Calculated properties

Task: estimate the ωB97M-V/SMD//B3LYP-D4 with 12 explicit outer waters result for aqueous [Co(CH3O3S)(H2O)5]⁺ (octahedral, quartet, ligand bound by 1 sulfuryl O; ligand, in any protonation state: methanesulfonate).
Answer: total intrinsic atomic orbital (IAO) charge on the outer waters 0.36 e

Q: What does r2SCAN ΔSCF give for a Zn atom (neighbours O at 1.95, 1.96, 2.05 and 2.18 Å; H at 1.83 Å; nearest metal Zn at 2.76 Å; 1.83 Å from the defect) at an O vacancy holding one H (charge -1; as H on metal; the missing O was bonded to 3 In and 1 Zn; nearest metals In at 1.7 Å, In at 2.3 Å, In at 2.5 Å, In at 2.5 Å and Zn at 3.5 Å) in non-crystalline In-Zn oxide of metal composition In:Zn = 1:1 (remark: not checked against measurements; a learned potential made the glass; it may ionize in a larger cell; metals trap two of the electrons, and in HSE06 such forms are almost never as stable as charge +1; without the cell's charged background, about 0.2 eV higher per unit of positive charge)?
A: The Zn 2p chemical shift in binding energy, referenced to the average of all Zn sites in the defect-free film is -0.22 eV.

Task: estimate the HSE06 on r2SCAN geometries result for an O atom (bonded to 1 In and 2 Ga at 1.85 to 2.12 Å) in amorphous InGaZnO4 with a low mass density of 4.75 g cm⁻³ (defect-free, melt-quenched sample 4) (remark: such values missed their lab check; a learned potential made the glass).
Answer: ¹⁷O quadrupole coupling C_Q (eQV_zz/h) 5.72 MHz

Q: What does rev-vdW-DF2 give for the reaction NiCp(NO)* + O* → Ni(cyclo[CCHCHCHCH])(NO)* + OH* on Ni(111) (remark: this method puts whole depositions too far uphill; a ligand is bound by another atom than usual)?
A: The reaction energy for separately adsorbed reactants and products is -0.36 eV.

Q: What does r2SCAN give for Ta (space group Im-3m, no. 229) (biaxial tension, εxx = εyy, σzz = 0, z ⊥ (110)) (remark: past the first instability in r2SCAN)?
A: The strain energy at 8% biaxial strain is 135.9 meV/atom, the strain energy at 10% biaxial strain is 198.1 meV/atom, the strain energy at 12% biaxial strain is 266.0 meV/atom and the strain energy at 14% biaxial strain is 334.3 meV/atom.

Q: What does r2SCAN give for a substitutional osmium impurity at the zirconium site (Os_Zr) in monoclinic ZrO2 (space group P2_1/c, no. 14) (net spin moment: 2 μB for charge +2, 3 μB for charge +1) (remark: a lower electronic state was found; such energies were too low in their lab check)?
A: The vertical transition energy for radiative electron capture, initial charge state +2 is 1.67 eV.

Q: What does r2SCAN+rVV10 give for initially bare (110)-oriented rutile TiO2 after a surface uptake of 2.6 × 10¹⁴ HCl/cm² (A = 1.15 nm² per surface cell) (remark: sensitive to the slab's thickness)?
A: The vacuum-referenced VBM of the slab's upper half is -7.79 eV and the vacuum-referenced CBM projected on the upper half of the slab is -5.54 eV.

Q: What does rev-vdW-DF2 give for the reaction Ru(acac)* + O* → Ru(CH3C(O)CHC(CH2)O)* + OH* on Ru(10-11) (acac: acetylacetonate) (remark: this method missed its lab check; close to its periodic image, so may depend on the cell's size; the barrier may be too low, as DFT didn't follow the whole path)?
A: The activation barrier with respect to the separately adsorbed reactants is 1.14 eV.